formula	system	theory	remark	result
an O vacancy with added NH near the interface of amorphous Al2O3 on amorphous InGaZnO4	0.2 Å into the amorphous InGaZnO4 from interface 1	DFT-HSE06	one site in one model; the passivant doesn't stay bonded at the defect; includes a wider rearrangement of the stack; an unsure charge correction; this method missed its lab check	(+4/+3) charge transition level above the a-InGaZnO4 VBM 1.42 eV
O vacancy near the amorphous SiO2/amorphous InGaZnO4 interface	at a depth of 6.4 Å in amorphous InGaZnO4 from interface 1, with 1 Ga, 1 In and 1 Zn nearest neighbors	HISS	one site in one model; one charge is only metastable; the glass itself may hold the carrier; a nearby site is lower; a lower state of another sort isn't counted; a lower structure may be missing; the same calculation in HSE06 missed its lab check	(+2/+1) charge transition level above the a-InGaZnO4 VBM 3.77 eV